Task: estimate the DFT (PBEsol) result for Pb_Si (site 2 of 2) in O2 Si1 in P-1 (1 in 12) (remark: doubtful: two programs disagree under PBEsol).
Answer: ΔE_sub 7.63 eV

Task: estimate the hybrid DFT (HSE06) result for Al_Hg (site 1 of 2) in Cu1 Ga1 Hg2 S4 in I-4 (1 in 8).
Answer: calculated widest DOS gap near the Fermi level EF 1.050 eV and calculated ε(lowest unoccupied) − ε(highest occupied) 0.000 eV

Task: estimate the DFT (PBEsol) result for Ta5Mo2 in I4/mmm.
Answer: elastic tensor component C33 319.5 GPa, elastic tensor component C44 58.38 GPa, Voigt-Reuss-Hill Poisson ratio ν_VRH 0.365, longitudinal wave speed cL in a polycrystal 4.527 km/s, polycrystalline shear wave velocity 2.088 km/s and Debye temperature (elastic) 273.0 K

Task: estimate the DFT (r2SCAN) result for Mo5 Nb2 Ta1 W1 in Cm.
Answer: heat of formation -0.10 eV per atom

Task: estimate the DFT (r2SCAN) result for the N1 Ni6 Zn2(111) surface in Fm-3m (4.2 Å film).
Answer: specific surface energy 2.01 J/m^2

Q: What does LDA+U give for Ba1 O8 V3 in P21/m?
A: The maximum local spin moment is 0.973 Bohr magnetons.

Q: What does DFT (r2SCAN) give for B4 Fe1 W3 in Pc?
A: The DOS within ~0.4 eV of EF is 0.372 states/eV per atom, the spin polarisation of the electronic states near the Fermi level is -0.73 %, the maximum local spin moment is 2.534 Bohr magnetons and the energy of mixing ΔE_mix (reference states: WB and FeB, both in space group I41/amd) is 46.62 meV atom⁻¹.

Q: What does PBEsol+DMFT give for the Co1 Ti4 Zr1(110) surface in P4/mmm (8.4 Å film)?
A: The largest local d moment surviving at long times in the paramagnet is 0.295 Bohr magnetons, the largest equal-time local magnetic moment of any d shell is 1.721 Bohr magnetons and the mass enhancement m*/m is 1.234.